First-principles data

| Formula | Symmetry | Case | Functional | Remark | Result |
|---|---|---|---|---|---|
| InGaZnO₄ in the amorphous state | - | reaction Zn-O + H2O → Zn-OH + H-O of one molecule with one Zn-O bond, mean over 3 typical bonds | r²SCAN+rVV10 | this method missed its lab check on reaction energies; a learned potential made the glass; the search is unsure in glasses with a metal; many such bonds gave no path; at some sites the attacked bond doesn't fully break; at some sites it includes a lasting rearrangement of the glass | ΔEr with respect to the isolated gas molecule and the empty glass host (exothermic if < 0) 0.52 eV |
| B-Ta2O5 | C2/c | interstitial Cr | r²SCAN with HSE06 band edges | a lower state may be missing; an unsure finite-size correction | ZPL position for electron capture by a center of charge +4 3.24 eV; lattice reorganization energy λ (e⁻ capture, initial q = +4) 1.08 eV; average phonon energy ⟨ħω⟩ for electron trapping at a defect of charge +4 73 meV; Huang–Rhys factor S (lower bound, electron capture, q = +4) 14.8; classical barrier for nonradiative electron capture in the +4 charge state 1.08 eV; luminescence band width at room temperature for capture of an electron by the defect with charge +4 0.70 eV |
| CH₃CH(CH₃)NC(CH₃)NC(CH₂)CH₃* → CH₃CH(CH₃)NC(CH₃)N* + CH₃CCH₂* on Al-terminated θ-CuAl₂(001) | - | - | harmonic transition-state theory on r²SCAN+rVV10//rev-vdW-DF2 | the same calculation in rev-vdW-DF2 missed its lab check on barriers | log10 of the forward rate constant in s⁻¹ at 200 °C 3.4; log10 of the forward rate constant in s⁻¹ at 300 °C 5.3; log10 of the forward rate constant in s⁻¹ at 400 °C 6.6; 300 °C reverse rate constant per site at unit coverages, log10(k/s⁻¹) -7.6 |
| aqueous oxidation of the Si-H bond of Si-H at a corner of a ten-atom cage cut from silicon and capped with H, as on a (111) face (a cluster model of silicon) by peracetic acid | - | 3 further explicit waters, etchant at 1 mol/L, one-step oxidation | PBE0-D3(BJ)/SMD//B3LYP-D4 | this method missed its lab check; the change with temperature is unreliable; B3LYP-D4 and ωB97M-V disagree, so the saddle may be misplaced | log₁₀(k_TST/s⁻¹) per bond (80 °C, [etchant] = 1 M) -4.1 |
| formation of adsorbed atomic Al and adsorbed N(CH₃)₃ from Al(N(CH₃)₃)* on W(110) | - | - | harmonic transition-state theory on r²SCAN+rVV10//rev-vdW-DF2 | the same calculation in rev-vdW-DF2 missed its lab check on barriers; the barrier may be too low, as DFT didn't follow the whole path | log10 of the forward rate constant in s⁻¹ at 200 °C 1.1; log10 of the forward rate constant in s⁻¹ at 300 °C 3.2; log10 of the forward rate constant in s⁻¹ at 400 °C 4.7; 300 °C reverse rate constant per site at unit coverages, log10(k/s⁻¹) 6.9 |
| theta-Al2O3 | C2/m | interstitial Li, in the lowest form on its migration path | r2SCAN | not checked against measurements | relaxation volume at charge +1, Fermi level at the top of the valence band 6.2 Å3; relaxation volume at charge +1, Fermi level at the bottom of the conduction band 13.4 Å3 |
| reaction Ru(dmbd)(CO)3* + O* → Ru(dmbd)(CO)2* + CO2* on Ru(0001) precovered with 7.5 O per nm² | - | 1.59 nm² cell, dmbd: 2,3-dimethylbutadiene | RPBE//rev-vdW-DF2 | an adsorbed state may be short-lived; the barrier may be too high, as the path starts above the reactants' lowest state; only an estimate, as no saddle converged | ETS − EIS, with the reactants adsorbed separately as the initial state 2.54 eV |
| gaseous RhHCl2 | - | name: dichlorohydridorhodium | B2GP-PLYP-D3(BJ)//ωB97X-D3(BJ) | not checked against measurements; a ground state's spin is unsure | VIE 9.72 eV; adiabatic ionization potential with rearrangement of the cation 8.88 eV; EA_vert 3.43 eV; adiabatic electron affinity EA_ad 3.56 eV |
| the gas-phase dissociative electron attachment e⁻ + CdH2 → CdH⁻ + H | - | - | r²SCAN-D4//ωB97X-D3(BJ) | not checked against measurements | thermodynamic threshold energy at 0 K 2.06 eV |
| formation of the [TaOF₃(OH)(H₂O)]⁻ anion by H⁺ release from aqueous [TaF₃(OH)₂(H₂O)] | - | - | r²SCAN-D4/SMD//B3LYP-D4 with no outer waters and a literature proton hydration energy | the same calculation in ωB97M-V/SMD missed its lab check; the method's mean absolute error on like measurements is 4.0 log units | ionisation constant pKa at 25 °C -0.3 |
| Pca2₁ ZrO₂ with an uncompensated oxygen-vacancy concentration of 1.56% of the O sublattice | - | (111) film at +2% biaxial strain, Zr32O63 cell, single domain, axis 1 the long one and 3 along the polarization as counted from fluorite | PBEsol | not checked against measurements | elastic stiffness C44 75 GPa; elastic stiffness C55 66 GPa; elastic stiffness C66 103 GPa |
| gas-phase HfClBr fragmenting into HfCl and atomic bromine | - | - | B2GP-PLYP-D3(BJ)//ωB97X-D3(BJ) | not checked against measurements; spin-contaminated | bond dissociation energy (BDE) at 0 K 4.60 eV |